## SnTaTi in #139
PET-OMAD-S (machine-learned potential) results
B$_{0}$: 120 GPa

## orthorhombic silicon diselenide, copper on the silicon site ($\mathrm{Cu_{Si}}$), 1 out of 12
r²SCAN+D3(BJ)-ATM results
remark: doubtful: it includes the strain energy of another functional's geometry
substitutional energy: 3.07 eV